HSE06 on r²SCAN geometries predicts that an O atom (bonded to 2 In and 1 Ga; 3.64 Å from the defect) at an O vacancy holding one H (charge +1; as H on metal; the missing O was bonded to 3 In; nearest metals In at 2.2 Å, In at 2.2 Å, In at 3.0 Å, Zn at 3.2 Å and In at 3.7 Å) in underdense amorphous InGaZnO4 of density 4.75 g/cm³ (remark: such values missed their lab check; a learned potential made the glass; the sign means little, as η is near 1) has a ¹⁷O quadrupolar coupling constant C_Q of 4.12 MHz.